Calculated properties

Calculations on Al₂As₂KORb in P-1 with PBEsol+D3(BJ) (remark: doubtful: it includes the strain energy of another functional's geometry) yield an energy of mixing from Rb2Al2As2O and K2Al2As2O in the C2/m structure of 3.936 meV/atom.